{"formula": "RuIr₃Co", "case": "(001) thin film, about 10 Å thick, orientation given in the ordered crystal's axes, with nickel in place of the outermost iridium", "xc": "DFT (LDA)", "density of states within about 0.2 eV of the Fermi level [states/eV per atom]": 1.503, "spin polarisation near the Fermi level [%]": -1.58, "largest spin moment on one atom [μB]": 1.130}
{"formula": "Ta2CN", "sg": "P-6m2", "case": "(11-20) surface, 7.4 Å film", "xc": "DFT-r2SCAN", "density of states within about 0.2 eV of the Fermi level [states/eV per atom]": 0.533}